Computed values

With PET-OMat-S (machine-learned potential), we obtain for TiTaPt2AlCu3 in Pmm2 (remark: doubtful: the cell and its end members may not have kept one structure) an energy of mixing ΔE_mix (reference states: TiTaPt2Al4 and TiTaPt2Cu4, both in space group Pmm2) of -7.300 meV/atom.